{"formula": "non-crystalline GeSe₂", "case": "reaction Se-Se + HCl → Se-Cl + H-Se of one molecule with one Se-Se bond, at one 2.4 Å bond picked for a low transition state, with the attacked Se bonded to 1 Ge and 1 Se, and the leaving Se to 1 Ge and 1 Se at an angle of 94° to the bond", "xc": "rev-vdW-DF2 on r²SCAN+rVV10 geometries", "remark": "the same calculation in r2SCAN+rVV10 missed its lab check on reaction energies; a learned potential made the glass", "overall reaction energy from the free gas molecule and guest-free glass to the product (negative if downhill) [eV]": 0.72}
{"formula": "gaseous GeMe2(SiH3)", "case": "name: dimethyl(silyl)germanium", "xc": "binary-encounter-Bethe (BEB) theory on G0W0 levels//ωB97X-D3(BJ)", "remark": "this method missed its lab check", "peak electron-impact TICS [Å²]": 15.5}
{"formula": "SrTiO₃(001) (tetragonal phase, SrO termination, no adsorbates)", "case": "etch step CH3F(g) → CH3 (on 1 O) + F (on 2 Sr), with the surface's Ti-O parted (CH3F breaking its C-F bond), 1.21 nm² surface cell", "xc": "rev-vdW-DF2//r²SCAN+rVV10", "remark": "not checked against measurements", "adsorption energy of the unreacted molecule (negative = exothermic) [eV]": -0.37, "reaction energy with the separated reactants as the zero of energy [eV]": -1.61}
{"formula": "Y- and V-codoped o-HfO₂ (Pca2₁), Y at 3.12% and V at 3.12% of the cation sublattice", "case": "stress-free, single Hf₃₀YVO₆₄ special quasirandom structure, lowest-barrier path found without constraints for polarization reversal in 32 formula units", "xc": "HSE06 on r²SCAN+rVV10 geometries", "remark": "the saddle is unconfirmed", "calculated energy band gap (at the transition state) [eV]": 3.82}
{"formula": "amorphous oxide with a metal composition of In:Ga:Zn = 3:2:1", "case": "O atom (bonded to 3 In and 1 Zn at 1.99 to 2.20 Å), defect-free quenched configuration #5", "xc": "r2SCAN meta-GGA", "remark": "such values missed their lab check; a learned potential made the glass", "oxygen-17 quadrupolar coupling C_Q [MHz]": -1.80, "electric field gradient asymmetry parameter": 0.65}
{"formula": "HZO (HfZrO₄)", "sg": "Pc, monoclinic", "case": "scandium substitutional on hafnium (Sc_Hf), N↑ − N↓ equivalent to 1 μB at q = 0 and 0 μB at q = -1", "xc": "r2SCAN meta-GGA", "remark": "the same atoms are lower as another defect; the host itself traps this carrier about as well; this method missed its lab check", "(0/−1) defect level above the top of the valence band [eV]": 0.10, "(0/−1) defect level below the bottom of the conduction band [eV]": 4.37}
{"formula": "non-crystalline Na₂Si₂O₅", "case": "one Ar atom", "xc": "transition-state theory on PBE0-D3(BJ) on r²SCAN+rVV10 geometries", "remark": "not checked against measurements; a learned potential made the glass; uncertain by an order of magnitude or more; a real film may be far more permeable", "log10 of the permeation coefficient in mol/(m·s·Pa) (low-pressure limit, 25 °C, median of 5 cells)": -42.5, "log10 of the permeation coefficient in mol/(m·s·Pa) (low-pressure limit, 200 °C, median of 5 cells)": -31.9, "log10 of the permeation coefficient in mol/(m·s·Pa) (low-pressure limit, 400 °C, median of 5 cells)": -26.6}
{"formula": "Rh(NH₂OH)(H₂O)₅³⁺ (aq)", "case": "octahedral, singlet, ligand bound by 1 amine N, protonated at O on N; ligand, in any protonation state: hydroxylamine", "xc": "ωB97M-V/SMD//B3LYP-D4 with 12 explicit outer waters", "combined IAO charge of all outer-sphere H2O molecules [e]": 0.90}
{"formula": "aluminum nitride (AlN)", "case": "molybdenum substitutional on aluminum (Mo_Al), charge 0, spin 1/2, about Cs symmetry, nucleus: Al with 4 N at 1.88 to 1.89 Å, 3.13 Å from the atom with the most spin, mean of 2 alike", "xc": "DD-PBE0 on HSE06 geometries", "remark": "the ground state is unsure", "aluminum-27 nuclear quadrupole coupling eQV_zz/h [MHz]": -2.11, "local spin population from Voronoi analysis [electrons]": 0.004}
{"formula": "α-cristobalite SiO₂(101) surface with 4.9 single silanols/nm²", "case": "etch step (*O)3SiF + HCl(g) + H2O(g) → (*O)2SiClF + *OH + H2O(g) (HCl breaking the Si-O back bond, with H2O as the proton's relay), 1.63 nm² surface cell", "xc": "HSE06-D3(BJ)//r²SCAN+rVV10 with a CCSD(T) cluster correction", "remark": "r2SCAN+rVV10 missed its lab check on barriers; a higher saddle may lie on the way", "TS energy relative to isolated reactants [eV]": 0.91, "reverse activation energy relative to the adsorbed products [eV]": 0.49}
{"formula": "CCC on Al/Ru-terminated RuAl(110)", "xc": "r²SCAN+rVV10//rev-vdW-DF2", "remark": "the same calculation in rev-vdW-DF2 missed its lab check; the slab's lower magnetic state isn't used", "formation energy ΔE_f with respect to gaseous CH₄ and H₂ [eV]": 5.09}
{"formula": "reaction Ru(C6H6)(chd)* + O* → Ru(C6H6)* + cyclo[CH(O)CH2CH2CHCHCH]* on Ru(10-15) precovered with 5.9 O per nm²", "case": "1.69 nm² cell, chd: 1,3-cyclohexadiene", "xc": "RPBE//rev-vdW-DF2", "remark": "the layer rearranges into a higher form than its reference, and a lower one may exist; an adsorbate's ring lies on the surface, and has nearly left its metal; the barrier may be far too high, as the path may not begin at the reactant's lowest pose; the search may have missed a lower arrangement of the layer; the barrier may be too low, as DFT didn't follow the whole path; a lower path may have been missed; DFT didn't follow the whole path", "activation energy relative to the separately adsorbed reactants [eV]": 1.79}
{"formula": "amorphous InGaZnO4 (cooled at 3 K/ps)", "case": "In atom (bonded to 5 O at 2.09 to 2.21 Å), defect-free, quenched sample 6", "xc": "r2SCAN meta-GGA", "remark": "such values missed their lab check, which had only other elements; a learned potential made the glass", "C_Q(¹¹⁵In) [MHz]": -244, "electric field gradient asymmetry parameter": 0.34}
{"formula": "Si(110) covered with hydrogen except at the reacting site", "case": "band of the bend of SiH bonded to three Si (4 modes per cell) beside the reacting site before the step BH3(g) → BH2* + H* (at two bonded surface atoms (bare Si and bare Si)), cell area 1.3 nm²", "xc": "r²SCAN+rVV10", "intensity-weighted harmonic frequency ΣI_iω_i/ΣI_i [cm-1]": 625, "harmonic wavenumber with deuterium substituted for hydrogen [cm-1]": 466}
{"formula": "wurtzite GaN", "sg": "P63mc", "case": "As on N's site next to interstitial Be, charge +2, atom: Ga with 3 N at 1.89 to 2.02 Å, 1 As at 2.26 Å and 1 Be at 2.58 Å, 2.3 Å from the defect", "xc": "PBEsol ΔSCF on r²SCAN geometries", "remark": "such values missed their lab check, which had only other elements", "ΔE_B(Ga 2p) relative to the perfect crystal [eV]": 0.86}
{"formula": "fluorinated wurtzite ZnO(101̄0) with 11.9 F/nm²", "case": "ligand transfer F* + MoO2Cl2 → Cl* + MoO2FCl, which hands Cl to a top Zn atom (originally bonded to 4 F and 1 O), 1.34 nm² surface cell", "xc": "RPBE//r²SCAN+rVV10", "remark": "r2SCAN+rVV10 missed its lab check on barriers; a lower path may exist; other bonds change too; the surface is metastable, as it has a lower form", "E_a from the adsorbed state [eV]": 0.46, "transition state energy with respect to the separated reactants [eV]": 0.81, "reverse activation energy from the adsorbed products [eV]": -0.02}
{"formula": "a single Mo adatom on Ta(100)", "xc": "r²SCAN+rVV10", "remark": "this method missed its lab check on barriers", "E_d (hopping, easiest direction) [eV]": 1.319}
{"formula": "BN", "sg": "F-43m", "case": "Co on B's site, neutral, 2 unpaired electrons, 1e20 defects/cm³", "xc": "r²SCAN + T-matrix and Boltzmann transport", "remark": "this method missed its lab check; leaves out scattering by the defect's spin or reorientation; rough, as its electronic state depends on the k-points; the force constants are rough", "avg. phonon-defect scattering rate (ΔIFC only, f = 3 THz) [ns⁻¹]": 0.57, "avg. phonon-defect scattering rate (ΔIFC only, f = 4 THz) [ns⁻¹]": 2.1, "avg. phonon-defect scattering rate (ΔIFC only, f = 6 THz) [ns⁻¹]": 16, "avg. phonon-defect scattering rate (ΔIFC only, f = 8 THz) [ns⁻¹]": 110, "avg. phonon-defect scattering rate (ΔIFC only, f = 12 THz) [ns⁻¹]": 230, "avg. phonon-defect scattering rate (ΔIFC only, f = 16 THz) [ns⁻¹]": 130}
{"formula": "IrAl", "sg": "Pm-3m", "case": "Ge on Al's site", "xc": "PBEsol on r²SCAN geometries", "remark": "not checked against measurements", "defect formation energy of dissolved Ge, chemical potentials fixed by bulk Ge and bulk Al [eV]": 2.39}
{"formula": "hydroxylated HfO₂(1̄11) of the monoclinic phase, with 2.3 terminal and 2.3 bridging OH groups per nm²", "case": "reaction O-H* + O-AlMe2* → (O)2AlMe* + CH4 (later ligand exchange; following O-H* + AlMe3 → O-AlMe2* + CH4; the grafted Al is bonded to one O and one OH of the surface), 1.31 nm² supercell", "xc": "r²SCAN+rVV10", "remark": "this method missed its lab check on barriers", "energy barrier [eV]": 1.31, "reverse activation energy relative to the adsorbed products [eV]": 1.19}
{"formula": "Sb on Si's site with added H near the interface of nitrided SiO2 on the polar faces of 4H-SiC", "case": "3.1 Å into 4H-SiC from interface 1, Si face (0001) of 4H-SiC against nitrided SiO₂", "xc": "HSE06 hybrid DFT", "remark": "one site in one model; its depth differs with its charge; not checked against measurements", "energy released on binding a free H atom, with the defect in charge state +1 both before and after [eV]": 1.71, "energy released on binding a free H atom, with the defect in charge state 0 both before and after [eV]": 3.65, "binding energy relative to an isolated H atom (positive if bound) with the Fermi level at the 4H-SiC valence band maximum [eV]": 2.88, "hydrogen binding energy referenced to the isolated atom (Fermi energy at the center of the 4H-SiC bandgap, positive if favorable) [eV]": 2.25, "H binding energy relative to the gas-phase atom (positive when bound, electron chemical potential at the 4H-SiC CBM) [eV]": 3.58}
{"formula": "bilayer of boron phosphide on MoSSe (S-Mo-Se from the bottom) with its upper layer shifted 1/6 of the cell's long diagonal from AbA Ab stacking", "case": "sites lettered from the bottom, anions in capitals, strained to a common lattice, AbA Bc is at 1/3", "xc": "r²SCAN+rVV10", "remark": "not checked against measurements", "relative energy with respect to AbA Bc stacking [meV per unit cell]": 28.85, "interlayer distance between facing atomic planes [angstrom]": 3.658, "electrostatic potential step Δφ across the slab (vacuum above minus below) [mV]": 849.3}
{"formula": "amorphous oxide of Ga and Zn in the atomic ratio 1:2", "case": "Ga atom (bonded to 4 O; 3.48 Å from the defect) at interstitial H (charge +1; as a hydroxyl; nearest metals Ga at 2.5 Å, Zn at 2.6 Å, Zn at 2.7 Å, Ga at 2.8 Å and Zn at 3.0 Å)", "xc": "r2SCAN meta-GGA", "remark": "such values missed their lab check; a learned potential made the glass; includes a lasting rearrangement of the glass", "quadrupole interaction constant C_Q of the ⁷¹Ga nucleus [MHz]": 12.0, "electric field gradient asymmetry parameter": 0.43}
{"formula": "reaction Al(CH2CHCH2)(N(CH3)2)* → Al(N(CH3)2)* + CH2CHCH2* on Al-terminated NiAl(100)", "xc": "harmonic transition-state theory on r²SCAN+rVV10//rev-vdW-DF2", "remark": "the same calculation in rev-vdW-DF2 missed its lab check on barriers", "decadic logarithm of the forward rate coefficient in s⁻¹ at 200 °C": 3.4, "decadic logarithm of the forward rate coefficient in s⁻¹ at 300 °C": 5.1, "decadic logarithm of the forward rate coefficient in s⁻¹ at 400 °C": 6.2, "log₁₀(k_−1/s⁻¹), reverse step, per site with θ = 1 for each reacting adsorbate, T = 300 °C": 1.3}